Ba₂GeTe₂Se₂ in P2₁/m, monoclinic by r2SCAN+rVV10 → calculated band gap E_g 0.89 eV
Mg₂ZnS₃ in Cmc2₁, orthorhombic, temperature: 600, bands: hse06, carriers: electrons, doping: 19 by strained cells' stresses (r2SCAN+rVV10) → longitudinal elastic constant c_l (input to AMSET) 98 GPa
NbCuSi in P4/nmm by r²SCAN → D_calc 7.34 g/cm³, ΔE vs. competing phases -32 meV atom⁻¹, atomisation energy per atom 5.52 eV atom⁻¹, density of states at the Fermi energy 0.15 per eV per atom
Sr₅Sn₂P₆ in Pbam, orthorhombic by HSE06 → calculated minimum vertical gap between the valence and conduction bands 1.05 eV
Al₅Sb₃Te₃ in Pmm2, orthorhombic, temperature: 300 by HSE06 → lattice thermal conductivity along the most conductive direction at 300 K from the Boltzmann transport equation with HSE06 12.85 W/(m·K), orientation-averaged phonon thermal conductivity at 300 K excluding phonon-isotope scattering (BTE with the HSE06 hybrid functional) 8.58 W/(m·K), 4-phonon scattering normalised by total scattering for heat-transporting modes at 300 K (phonon Boltzmann equation, HSE06 hybrid DFT) 17.1 %, Λ_50 at 300 K (phonon BTE, HSE06) 56.2 nm, lattice thermal conductivity along the a axis at 300 K from the Boltzmann transport equation with HSE06 12.85 W/(m·K), κ_L along b at 300 K (BTE, HSE06) 4.84 W/(m·K)
Co₄Ni₃ in P6₃/m, hexagonal by r2SCAN+rVV10 → modulus of rigidity (G) 105 GPa, Young's modulus 274 GPa
Ag₂ZnGeTe₄ in I-4, tetragonal by r²SCAN → total magnetic moment per atom 0.00 Bohr magnetons per atom
InAsTe3 in P21/c, (001) surface by r²SCAN → surface energy per unit area 0.09 J/m^2
MgIrO₄ in Cmmm, orthorhombic by r²SCAN (remark: with spin-orbit coupling) → ΔE vs. competing phases 43 meV atom⁻¹
VO2(B) in C2/m by r²SCAN → D_calc 4.07 g/cm³, ΔE vs. competing phases -12 meV atom⁻¹, atomisation energy per atom 6.09 eV atom⁻¹; vs observed: density = 4.05 g/cm³ (VO2(B)); VO2 (monoclinic, P21/c): cohesive energy = 5.9241 eV per atom (0 K)
Nd₄O₄Se₃ in Amm2, orthorhombic by r2SCAN+rVV10 (remark: 4f moments left out) → total magnetic moment per atom 0.00 Bohr magnetons per atom
LaCoN₃ in P2₁/c, monoclinic by r²SCAN → modulus of rigidity (G) 38 GPa, Young's modulus 103 GPa